hexagonal RbScO<sub>2</sub> (P6<sub>3</sub>/mmc), ε_[1-100] = -1%, uniaxial
functional: CAM-B3LYP
softest optical mode frequency at q = 0 (negative if unstable): 68.22 cm⁻¹

orthorhombic CsYHgSe<sub>3</sub> (Cmcm)
functional: DFT-r2SCAN
softest optical mode frequency at q = 0 (negative if unstable): 30.89 cm⁻¹
Tr(κ<sub>L</sub>)/3 at 300 K: 0.883 W/mK
orientation-averaged phonon thermal conductivity at 300 K for isotopically pure material: 0.887 W/mK

YPt3Ge (P4mm)
functional: PET-MAD-S 1.6 (machine-learned potential)
softest optical mode frequency at q = 0 (negative if unstable): 67.28 cm⁻¹

Sn2Zn2Se3Te (Cm)
functional: PET-OMAD-S (machine-learned potential)
softest optical mode frequency at q = 0 (negative if unstable): 34.66 cm⁻¹

In3Ga2P3Sb2 (R3m), +1% uniaxial strain along [1-100]
functional: DFT-r2SCAN
softest optical mode frequency at q = 0 (negative if unstable): 27.06 cm⁻¹

tetragonal V<sub>2</sub>CO (I4<sub>1</sub>/amd)
functional: HISS
softest optical mode frequency at q = 0 (negative if unstable): -717.9 cm⁻¹

CsI2 (C2/m), +2% biaxial strain in the (100) plane
functional: DFT-r2SCAN
softest optical mode frequency at q = 0 (negative if unstable): 12.29 cm⁻¹
⟨ε<sub>∞</sub>⟩: 3.902
isotropically averaged refractive index n(λ → ∞): 1.975

tetragonal BaO2 (I4/mmm), -1.5% biaxial strain in the (110) plane
functional: DFT-PBEsol
softest optical mode frequency at q = 0 (negative if unstable): 145.7 cm⁻¹

monoclinic BiSeI (C2/m), same cell size and shape as BiSI
functional: HSE06+D3(BJ)
softest optical mode frequency at q = 0 (negative if unstable): 41.87 cm⁻¹

monoclinic SnTiO<sub>3</sub> (P2<sub>1</sub>/m)
functional: r2SCAN+rVV10
softest optical mode frequency at q = 0 (negative if unstable): 51.80 cm⁻¹

MgBe2ZnS4 (P-42m), -1% biaxial strain in the (001) plane
functional: DFT-r2SCAN
softest optical mode frequency at q = 0 (negative if unstable): 121.2 cm⁻¹

Mn2B (I4/mcm), +2% biaxial strain in the (100) plane
functional: DFT-PBEsol
softest optical mode frequency at q = 0 (negative if unstable): 215.9 cm⁻¹

tetragonal Hf<sub>2</sub>NbIn (P4/mmm)
functional: DFT-PBEsol
softest optical mode frequency at q = 0 (negative if unstable): 104.8 cm⁻¹
phonon resistivity ρ<sub>ph</sub> perpendicular to c at T = 300 K: 29.51 micro-ohm cm
c-axis ρ<sub>e</sub>-ph at 300 K: 90.40 micro-ohm cm
electron-phonon coupling constant λ: 0.734
electron mean free path at 300 K: 2.980 nm

rhombohedral Hg<sub>5</sub>Sn<sub>3</sub>Se<sub>8</sub> (R-3m)
functional: DFT-PBEsol
softest optical mode frequency at q = 0 (negative if unstable): 37.43 cm⁻¹

ZrOHI (R-3m), on the lattice of ThOHI
functional: HSE06+D3(BJ)
softest optical mode frequency at q = 0 (negative if unstable): -110.9 cm⁻¹

Sc2CdSi2 (P4/mbm)
functional: PET-OMAD-S (machine-learned potential)
softest optical mode frequency at q = 0 (negative if unstable): 61.81 cm⁻¹

hexagonal NbIr<sub>3</sub> (P6<sub>3</sub>/mmc)
functional: DFT-r2SCAN
softest optical mode frequency at q = 0 (negative if unstable): 114.1 cm⁻¹

MgTi5 (P-6m2), at 10 GPa
functional: EAM (force field)
softest optical mode frequency at q = 0 (negative if unstable): 63.38 cm⁻¹

CsRbOsO2F4 (Cm)
functional: DFT-PBEsol
softest optical mode frequency at q = 0 (negative if unstable): 47.49 cm⁻¹

tetragonal Nb<sub>2</sub>Te (P4/nmm)
functional: r2SCAN+D3(BJ)
softest optical mode frequency at q = 0 (negative if unstable): 37.61 cm⁻¹

BaSr3O4 (Pm-3m), +1% biaxial strain in the (001) plane
functional: DFT-PBEsol
softest optical mode frequency at q = 0 (negative if unstable): 71.88 cm⁻¹

hexagonal ScCo<sub>3</sub>B<sub>2</sub> (P6/mmm), ε_[11-20] = +1%, uniaxial
functional: MACE-MPA-0 (machine-learned potential)
softest optical mode frequency at q = 0 (negative if unstable): 150.9 cm⁻¹

trigonal CoPdNi<sub>2</sub>In (P3m1)
functional: DFT-r2SCAN
softest optical mode frequency at q = 0 (negative if unstable): 110.4 cm⁻¹

ZrV5W2 (I4/mmm)
functional: DFT-PBEsol
softest optical mode frequency at q = 0 (negative if unstable): 131.7 cm⁻¹
phonon resistivity ρ<sub>ph</sub> perpendicular to c at T = 300 K: 25.20 micro-ohm cm
c-axis ρ<sub>e</sub>-ph at 300 K: 25.18 micro-ohm cm
electron-phonon coupling constant λ: 1.145
electron mean free path at 300 K: 2.119 nm

orthorhombic In<sub>2</sub>Al<sub>2</sub>AsSb<sub>3</sub> (Pmm2)
functional: PET-OMat-S (machine-learned potential)
softest optical mode frequency at q = 0 (negative if unstable): 40.85 cm⁻¹
Tr(κ<sub>L</sub>)/3 at 300 K: 11.02 W/mK
orientation-averaged phonon thermal conductivity at 300 K for isotopically pure material: 11.09 W/mK

hexagonal LiO (P6<sub>3</sub>/mmc)
functional: DFT-PBEsol
softest optical mode frequency at q = 0 (negative if unstable): 134.4 cm⁻¹
basal-plane (⊥ c) lattice thermal conductivity at T = 300 K: 6.614 W/mK

monoclinic CuHg<sub>2</sub>InTe<sub>4</sub> (Cm), ε<sub>biax</sub> = +3.6% in the (010) plane
functional: MACE-MPA-0 (machine-learned potential)
softest optical mode frequency at q = 0 (negative if unstable): 19.93 cm⁻¹

tetragonal Ag<sub>4</sub>IrCu (I422)
functional: BEEF-vdW
softest optical mode frequency at q = 0 (negative if unstable): 45.96 cm⁻¹

tetragonal IrO<sub>2</sub> (P4<sub>2</sub>/mnm)
functional: DFT-HSE06
softest optical mode frequency at q = 0 (negative if unstable): 190.8 cm⁻¹

rhombohedral Mg<sub>3</sub>ZnS<sub>3</sub>Te (R3m), same cell size and shape as Cd<sub>3</sub>ZnS<sub>3</sub>Te
functional: DFT-r2SCAN
softest optical mode frequency at q = 0 (negative if unstable): 85.08 cm⁻¹

trigonal RbPbIrH<sub>6</sub> (P3m1), same cell size and shape as CsPbIrH<sub>6</sub>
functional: DFT-PBEsol
softest optical mode frequency at q = 0 (negative if unstable): 58.15 cm⁻¹
⟨ε<sub>∞</sub>⟩: 5.007
isotropically averaged refractive index n(λ → ∞): 2.238
optical anisotropy Δn (n<sub>e</sub> − n<sub>o</sub>): -0.587

tetragonal TiNiGa (I4mm)
functional: MACE-MPA-0 (machine-learned potential)
softest optical mode frequency at q = 0 (negative if unstable): 153.0 cm⁻¹